According to LAK ΔSCF on r²SCAN geometries, an O atom (neighbours Ga at 1.81 Å (which has 4 O), Ga at 1.82 Å (4 O), Zn at 2.00 Å (4 O); 2.37 Å from the defect) at an O vacancy (charge +2; the missing O was bonded to 1 In, 1 Ga and 1 Zn; nearest metals Zn at 2.0 Å, In at 2.3 Å, Ga at 2.5 Å, Zn at 3.1 Å and In at 3.3 Å) in amorphous InGaZnO4 (cooled at 270 K/ps) (remark: not checked against measurements; a learned potential made the glass; without the cell's charged background, about 0.2 eV higher per unit of positive charge) has a core-electron binding energy shift ΔCEBE of O 1s from the O mean in the defect-free film of 1.04 eV.

According to r2SCAN, a P interstitial defect ($\mathrm{P_{i}}$) in 4H-SiC has a Bader charge on P for defect charge state q = +3 of 1.32 e, a Bader charge on P for defect charge state q = +1 of 0.24 e and a Bader charge on P for defect charge state q = -1 of -0.70 e.

At the transition-state theory on optB88-vdW//r²SCAN+rVV10 level, the reaction O-H* + Ru(tmm)(CO)3 → O-Ru(CO)3(tmm·H)* (Ru(tmm)(CO)3 = tricarbonyl(trimethylenemethane)ruthenium) at a full inhibitor layer of (3-aminopropyl)triethoxysilane (bound by APTES + H* → SiC7H18NO2* + C2H6O; 1.4 per nm²) on amorphous SiO2 with 4.1 OH per nm² (1.45 nm² cell, gas at 10 Pa) (remark: not checked against measurements; an unconfirmed saddle; one patch of a glass that a learned potential made; the product can fall back, so it assumes a further step that takes 1 s; the slab has a lower form; with estimated vibrations) shows a log10 of the net rate per site in s⁻¹ at 150 °C, ignoring competing reactions of -16.5, a log10 of the net rate per site in s⁻¹ at 250 °C, ignoring competing reactions of -16.1 and a log10 of the net rate per site in s⁻¹ at 350 °C, ignoring competing reactions of -15.8.

At the HSE06-D3(BJ)//r²SCAN+rVV10 level, the reaction Si-H* + SiH2I2 → Si-I* + SiH3I on H-passivated Si(100)-2×1 with each dimer atom bonded to one H (slab cell with a surface area of 1.18 nm²) (remark: r2SCAN+rVV10 missed its lab check on barriers) shows a surface reaction barrier starting from the adsorbed state of 1.36 eV and a transition-state energy referenced to the reactants at infinite separation of 0.74 eV.

According to optB88-vdW//r²SCAN+rVV10, Mo(CO)6 adsorbed on a full inhibitor layer of hexafluoroacetylacetone (enol) (bound by Hhfac → C5HO2F6* + ½ H2; 2.0 per nm²) on clean W(110) (slab cell with a surface area of 1.48 nm²) (remark: not checked against measurements) has a ΔE$_{ads}$ for the molecularly adsorbed state (negative = stable) of -0.81 eV.

At the harmonic transition-state theory on rev-vdW-DF2 level, the reaction Rh(acac)(cod)* → Rh(CH3C(O)CHC(CH2)O)(cod)* + H* on Rh(111) precovered with 5.7 NH per nm² (1.57 nm² cell, acac: acetylacetonate, cod: 1,5-cyclooctadiene) (remark: this method missed its lab check on clean surfaces' barriers; may be too fast, as any rise to the separated fragments isn't counted) shows a log10 k$_{fwd}$ (s⁻¹) at 200 °C of -1.3, a log10 k$_{fwd}$ (s⁻¹) at 300 °C of 0.8 and a log10 k$_{fwd}$ (s⁻¹) at 400 °C of 2.3.

At the optB88-vdW//rev-vdW-DF2 level, the reaction cyclo[CH(SiH2)CHCHCHCH]* → cyclo[CH(SiH)CHCHCHCH]* + H* on Si-terminated hexagonal MoSi2(10-11) (remark: the same calculation in rev-vdW-DF2 missed its lab check) shows an E$_a$ from the adsorbed reactant of 0.06 eV.

According to PBEsol on r²SCAN+rVV10 geometries, a slab model of the monoclinic HfO$_2$ ($\bar{1}$01) surface (P21/c, free-standing, 6 cation layers) (clean surface) (remark: not checked against measurements) has a surface energy per unit area (mean of both faces) of 1.44 J m⁻², a total energy relative to the bulk m-phase (P21/c) of 520.2 meV per cation and a magnitude of the vacuum-level step across the film of 0.00 eV.

At the RPBE//rev-vdW-DF2 level, Co(tmeda)Cl adsorbed on Co/Si-terminated CoSi(100) precovered with 16.6 Si per nm² (1.56 nm² cell, tmeda: tetramethylethylenediamine) (remark: the same calculation in rev-vdW-DF2 missed its lab check on clean surfaces; an adsorbed state may be short-lived; it binds differently on the clean surface) shows a change in adsorption energy relative to the clean surface (positive = weaker binding) of -0.29 eV.

At the PBE0-D3(BJ)/SMD//B3LYP-D4 with no outer waters and a literature proton hydration energy level, the ligand exchange [Sn(OH)$_4$(H$_2$O)$_2$] + NO$_3$⁻ + H⁺ → [Sn(NO$_3$)(OH)$_3$(H$_2$O)$_2$] + H$_2$O in water (ligand, in any protonation state: nitrate) (remark: not checked against measurements, and ωB97M-V/SMD's mean absolute error on binding constants is 8.1 log units) shows a log K value for the reaction at 25 °C of 1.9.

At the rev-vdW-DF2 level, *SiH$_2$Cl$_2$ → *SiHCl$_2$ + *H over Mo(111) (remark: not checked against measurements) shows a Δ$_r$E for separately adsorbed species of -0.86 eV.

At the ωB97M-V/SMD//B3LYP-D4 with 12 explicit outer waters level, aqueous [Hf(C2H5O2)(OH)3(H2O)] (octahedral, singlet, ligand bound by 1 alcohol O and 1 alcohol OH, protonated at coordinated alcohol O; ligand, in any protonation state: ethylene glycol) shows a total charge on the outer waters from IAO population analysis of -0.06 e.

At the r²SCAN with HSE06 band edges level, Cr substituting for La ($\mathrm{Cr_{La}}$) in A-La$_2$O$_3$ (remark: less sure for a partly filled d or f shell; r2SCAN misplaces the host's 4f levels; the host's gap may be too narrow; this method missed its lab check) shows a triple donor level (3+/2+) above E$_v$ of 1.41 eV, a triple donor level (3+/2+) below E$_c$ of 3.87 eV, a double donor level (2+/1+) above E$_v$ of 1.67 eV and a double donor level (2+/1+) below E$_c$ of 3.62 eV.

According to RPBE ΔSCF on r²SCAN+rVV10 geometries, an F atom (bonded to C; one of 6 alike) of intact adsorbed hexafluoroacetylacetone (enol) on Ru(0001) with one hcp-bound O atom per four top-layer Ru atoms (2×2 periodicity) (θ = 0.99 nm⁻²) (remark: not checked against measurements) has a core-level F 1s binding-energy shift (relative to F bonded to C in gaseous Hhfac, 1.34 Å from its heavy neighbour, after adding the adsorbate-free surface's work function) of -1.96 eV.

At the HSE06 (relaxed in HSE06) level, molecular O$_2$ at an interstitial site in a-In-Zn-O (In:Zn atomic ratio 1:2) (sites beside voids, averaged) (remark: a learned potential made the glass; not checked against measurements, and a related check on crystals missed) shows a transition level (0/2-) below E$_c$ of 0.57 eV, an acceptor level (0/1-) below E$_c$ of 0.77 eV and a double acceptor level (1-/2-) below E$_c$ of 0.38 eV.

At the PBE0-D3(BJ) level, gaseous Zr(CH2tBu)(NMe2)3 shows an electric dipole moment of 1.76 D, a HOMO energy level of -5.92 eV, a calculated HOMO-LUMO energy gap of 5.58 eV, a zero point energy of 1027.8 kJ/mol, a S⦵(298 K) of 666 J/(mol K) and a harmonic wavenumber of the strongest infrared band of 2968 cm-1.

At the r²SCAN on HSE06 geometries level, a vacancy on the N sublattice neighboring a Si-on-N antisite defect ($\mathrm{V_{N}}$–$\mathrm{Si_{N}}$) in β-Si$_3$N$_4$ (P6$_3$/m, #176) (charge -1, spin 1/2, on the N site with 3 Si at a mean 1.74 Å and the N site with 3 Si at a mean 1.74 Å, about C1 symmetry, nucleus: N with 3 Si at 1.72 to 1.77 Å, 1.77 Å from the atom with the most spin) (remark: this charge is never the stable one; in a test radical the isotropic part was over 25% off the all-electron value) shows an isotropic hyperfine parameter A$_{iso}$ of ¹⁴N of 20.3 MHz and an axial part b of the ¹⁴N hyperfine interaction (A∥ = a$_{iso}$ + 2b) of 3.32 MHz.

According to ωB97X-D3(BJ), gaseous AsF⁻ (doublet, anion of: arsenic monofluoride) has an As–F interatomic distance of 1.842 angstrom.

At the ωB97M-V//r²SCAN+rVV10 level, TiCl$_4$* on bixbyite In$_2$O$_3$(111) fluorinated to 10.1 F per nm² (coverage 0.56 × 10¹⁴ cm⁻², molecular state) (remark: not checked against measurements; distant slab atoms move, so it may depend on the cell's size; one of several forms of this termination; at best metastable, as a reacted form is lower in r2SCAN+rVV10; a bond of the surface opens) shows a binding energy to the surface (negative if bound) of -1.97 eV.

At the r²SCAN ΔSCF on HSE06 geometries level, a Zn atom (bonded to 5 O at 1.96 to 2.27 Å; 2.7 Å from the defect's centre; 0.3 Å into the amorphous InGaZnO4 from the interface) at an O vacancy with added H (charge +3; 0.2 Å into the amorphous InGaZnO4 from the interface) in a stack of amorphous HfO$_2$/amorphous InGaZnO$_4$ heterostructure (remark: atoms' shifts narrowly missed their lab check; one small model of the interface; includes a wider rearrangement of the stack; atoms move off their sites; the passivant doesn't stay bonded at the defect) shows a Zn 2p core-level shift with respect to the mean binding energy in the interior of a-InGaZnO$_4$ without the defect of -0.21 eV.

According to ωB97M-V//ωB97X-D3(BJ), gaseous Ge(allyl)Me2 (name: (allyl)dimethylgermanium) (remark: not checked against measurements) has an adiabatic electron affinity EA_ad of 1.43 eV.

At the ωB97M-V/SMD//B3LYP-D4 level, the aqueous cleavage of the Si-O bond of Si(CH2NH2)(OH)2-OSiH3 (a cluster model of a low-k film or a silane's monolayer) by F⁻ (microsolvated by 3 extra waters, 1 mol/L etchant, associative route) (remark: this method missed its lab check) shows an E$_{elec}$(RC) rel. to isolated reactants of -83.2 kJ/mol, an electronic energy change from the separated reactants to the first transition state (forming the Si-F bond) of -49.8 kJ/mol, an electronic energy of the intermediate adduct with respect to the isolated reactants of -68.1 kJ/mol, an electronic energy of the second transition state (Si–O bond breaking) with respect to the isolated reactants of -28.6 kJ/mol and an E$_{elec}$(PC) rel. to isolated reactants of -67.2 kJ/mol.

At the RPBE on rescaled r²SCAN geometries level, a free-standing 0.78 nm thick (111) film of RuAl (Pm-3m) (9 atomic layers, both faces Al-terminated) (remark: this method missed its lab check on elements' work functions) shows a workfunction ϕ of 4.40 eV.

According to RPBE//r²SCAN+rVV10, the reaction Mg* + 2 Cl* + DME(g) → Mg vacancy + MgCl2(DME)(g) (DME = 1,2-dimethoxyethane) at a top Mg atom (originally bonded to 5 Cl) on MgCl$_2$(10$\bar{1}$4) (A = 1.56 nm² per surface cell) (remark: not checked against measurements) has a net reaction energy per atom removed of 0.76 eV.